Calculated properties

[DFT (LDA)] LaAgO₂ (space group R3̄m), -1% uniaxial deformation along [0001] (remark: without LO-TO splitting): highest optical phonon frequency at Γ = 614 cm⁻¹
[PET-OMAD-S+D3(BJ) (machine-learned potential)] Zn5S4Te (space group R3m) (remark: without LO-TO splitting): highest optical phonon frequency at Γ = 350 cm⁻¹
[PET-MAD-S 1.6+D3(BJ) (machine-learned potential)] HfPdSi (space group Pnma), at p = 15 GPa (remark: without LO-TO splitting): highest optical phonon frequency at Γ = 420 cm⁻¹
[MACE-MPA-0 (machine-learned potential)] magnesium germanium nitride (MgGeN₂) (space group P3m1), +3% uniaxial deformation along [0001] (remark: without LO-TO splitting): highest optical phonon frequency at Γ = 764 cm⁻¹
[SevenNet-0 (machine-learned potential)] In₂PAs (space group P3m1) (remark: without LO-TO splitting): highest optical phonon frequency at Γ = 308 cm⁻¹
[PET-OMat-S (machine-learned potential)] PdNiSi (space group P6₃/mmc) (remark: without LO-TO splitting): highest optical phonon frequency at Γ = 363 cm⁻¹
[CHGNet 0.3.0 (machine-learned potential)] α-LiBi, at p = 1 GPa (remark: without LO-TO splitting): highest optical phonon frequency at Γ = 138 cm⁻¹
[DFT (LDA)] SnF2 (space group Fm-3m), on the lattice of PbF2 (remark: without LO-TO splitting): highest optical phonon frequency at Γ = 217 cm⁻¹